First-principles data

According to RPBE, the (11-3) surface of Mg7In2 (C2/m) has a RPBE E_ads(H₂O, molecular) of -0.30 eV. According to RPBE, a (11-1) slab of monoclinic Y₂O₂(O₂) (C2/m) has a RPBE E_ads(H₂O, molecular) of -0.52 eV. At the RPBE level, a (001) slab of tetragonal TaIr₃Al₂ (P4/mmm) shows a RPBE E_ads(H₂O, molecular) of -0.47 eV. According to RPBE, a (110) slab of orthorhombic Fe₂Ni₅Ga (Fmmm) has a RPBE E_ads(H₂O, molecular) of -0.20 eV. At the RPBE level, a (100) slab of cubic Ca₃InO (Pm-3m) shows a RPBE E_ads(H₂O, molecular) of -0.42 eV. At the RPBE level, a (111) slab of cubic TaMnCo₄ (F-43m) shows a RPBE E_ads(H₂O, molecular) of -0.31 eV. At the RPBE level, a (100) slab of tetragonal LaAl₁₂ (I4/mmm) shows a RPBE E_ads(H₂O, molecular) of -0.13 eV. According to RPBE, a (10-10) slab of hexagonal Hf₅Al₃C (P6₃/mcm) has a RPBE E_ads(H₂O, molecular) of -0.62 eV.